crystal, system, method, remark, result
Ga–O bond cleavage in Ga(OH)₂(H₂O)-OGa(OH)₂(H₂O) (a cluster model of Ga₂O₃) by HF in aqueous solution, "3 additional explicit water molecules, 1 M etchant, pathway in which the metal first binds the incoming group", ωB97M-V/C-PCM//B3LYP-D4, "this method missed its lab check; the metal has fewer neighbors than in many solids, so may react far more easily than its film; the metal may hold too few waters; ωB97M-V's barriers on metals are below measured ones; forms with a further bridge, which can be much lower, were left out", activation free energy at 25 °C (largest rise from the reactants or any earlier minimum) 29.7 kJ/mol; log10(k_Eyring/s⁻¹) per bond at 25 °C with 1 mol/L etchant 7.6
Pb-doped polar orthorhombic HfO₂ (Pca2₁) with Pb on 3.12% of cation sites and charge-compensating vacancies on 1.56% of O sites, "cell and ions relaxed to zero stress, single Hf₃₁PbO₆₃ SQS cell", GGA-PBEsol, -, "ε_r^S (static, mean) 22.8; long-axis (a) static dielectric constant, strain-clamped 20.6; low-frequency dielectric constant along [010], clamped cell 24.4; static k value along the polar c axis at fixed strain 23.4"